Calculated properties

We ran r2SCAN+rVV10 on r2SCAN geometries on brittle cleavage along a (100) sheet of Sb solutes occupying Cu lattice sites in copper (Cu) (Fm-3m) (Sb coverage 3.92 atoms nm⁻² or 1 per 4 primitive 1×1 cells, no net cell charge, cleavage through a 1.79 Å interlayer gap) (remark: not checked against measurements) and found that its change in the work of rigid separation from the pure host value, per antimony atom is -1.48 eV, its ideal cleavage strength (rigid separation, estimated at the opening where the r2SCAN stress peaks) is 19.6 GPa and its relative change in cohesive strength vs. the pure crystal (estimated at the r2SCAN peak-stress separation) is -22.4 %.